DFT results

## RbYTe2 (#160), using the CsYTe2 cell parameters
HSE06 hybrid DFT results
calculated E_g: 2.17 eV

## Mg2CdTeSe2 (#4)
HSE06 hybrid DFT results
calculated E_g: 2.76 eV

## MgPt4AgSb (P4/mmm)
PET-OMat-S (machine-learned potential) results
bulk modulus B_0: 144 GPa

## LiHfPtTl (#216)
r2SCAN meta-GGA results
average lattice thermal conductivity at 300 K: 4.470 W/m-K
orientation-averaged phonon thermal conductivity at 300 K for isotopically pure material: 4.496 W/m-K

## Au3NbTe4 (P-43m)
r2SCAN meta-GGA results
heat of formation: -0.30 eV/atom

## Cs2BiOF5 (#107), using the Cs2VOF5 cell parameters
r2SCAN+D3(BJ)-ATM results
frequency of the lowest Γ-point optical mode (negative values denote imaginary frequencies): 71.93 cm⁻¹
average electronic part of the relative permittivity: 2.416
static refractive index n(0) averaged over directions: 1.554
signed birefringence (n_ε − n_ω): 0.034

## VPd2Au (#123), ε_[100] = -0.75%, uniaxial
HISS+SOC results
calculated E_g: 0.00 eV

## Ir3Ni (#166)
DFT (PBEsol) results
volumetric mass density: 19.83 g/cm^3
mean NN distance: 2.595 Å
cell parameter a: 2.685 Å
length of lattice vector c: 25.56 Å
average distance from the Ni site to its 12 nearest neighbors: 2.625 Å